low-density non-crystalline InGaZnO4 (mass density 5.53 g/cm³), Zn atom (bonded to 4 O; 3.24 Å from the defect) at an O vacancy holding one H (charge -1; as H on metal; the missing O was bonded to 3 In and 1 Ga; nearest metals Zn at 1.4 Å, In at 1.8 Å, In at 2.3 Å, Ga at 3.0 Å and Ga at 3.5 Å) by r²SCAN (remark: not checked against measurements; a learned potential made the glass; metals trap two of the electrons, and in HSE06 such forms are almost never as stable as charge +1; includes a lasting rearrangement of the glass; without the cell's charged background, about 0.2 eV higher per unit of positive charge; with the core hole its sign may differ) → initial-state Zn 1s core-level shift (CLS) from the mean Zn binding energy in the defect-free film -0.26 eV, initial-state chemical shift of the Zn 1s XPS binding energy from the same atom's defect-free value -0.21 eV
amorphous Ga-Zn oxide (Ga:Zn = 1:5), Zn atom (bonded to 4 O; 3.81 Å from the defect) at an O vacancy holding one H (charge +1; as H on metal; the missing O was bonded to 4 Zn; nearest metals Zn at 1.7 Å, Zn at 2.1 Å, Zn at 2.8 Å, Zn at 3.2 Å and Zn at 3.6 Å) by r²SCAN (remark: not checked against measurements; a learned potential made the glass; includes a lasting rearrangement of the glass; without the cell's charged background, about 0.2 eV higher per unit of positive charge; with the core hole its sign may differ) → initial-state Zn 1s core-level shift (CLS) from the mean Zn binding energy in the defect-free film -0.23 eV, initial-state chemical shift of the Zn 1s XPS binding energy from the same atom's defect-free value -0.09 eV
amorphous In-Ga-Zn-O (In:Ga:Zn = 1:1:2), Zn atom (bonded to 4 O; 2.41 Å from the defect) at an O vacancy (charge 0; the missing O was bonded to 2 Ga and 1 Zn; nearest metals Ga at 1.6 Å, Ga at 1.6 Å, Zn at 2.4 Å, Zn at 3.2 Å and Zn at 3.6 Å) by r²SCAN (remark: not checked against measurements; a learned potential made the glass; with the core hole its sign may differ) → initial-state Zn 1s core-level shift (CLS) from the mean Zn binding energy in the defect-free film 0.54 eV, initial-state chemical shift of the Zn 1s XPS binding energy from the same atom's defect-free value 0.62 eV
amorphous In-Ga-Zn oxide (In:Ga:Zn = 1:1:4), Zn atom (bonded to 4 O; 3.80 Å from the defect) at an O vacancy (charge 0; the missing O was bonded to 1 Ga and 2 Zn; nearest metals Ga at 1.5 Å, Zn at 1.7 Å, Zn at 1.7 Å, Zn at 3.4 Å and Zn at 3.4 Å) by r²SCAN (remark: not checked against measurements; a learned potential made the glass; with the core hole its sign may differ) → initial-state Zn 1s core-level shift (CLS) from the mean Zn binding energy in the defect-free film 0.24 eV, initial-state chemical shift of the Zn 1s XPS binding energy from the same atom's defect-free value -0.08 eV